GGA-PBEsol run on Al₆PAs₅ (space group Cm) finished: heat of formation = -0.5 eV atom⁻¹
r²SCAN run on CaCsSbBr₆ (space group P312) finished: heat of formation = -1.7 eV atom⁻¹
PBEsol+D3 run on GaAlIn₆Sb₈ (space group Amm2) finished: heat of formation = -0.1 eV atom⁻¹
SOGGA11 run on Ni₂PtTe₃S₃ (space group R3) (remark: doubtful: it includes the strain energy of another functional's geometry) finished: heat of formation = -0.2 eV atom⁻¹